{"formula": "scandium monoselenide", "sg": "P6_3/mmc", "case": "B_i^×, 36-atom simulation cell, Sc-rich chemical potentials", "xc": "SevenNet-l3i5 (machine-learned potential)", "energy of formation [eV]": 2.22}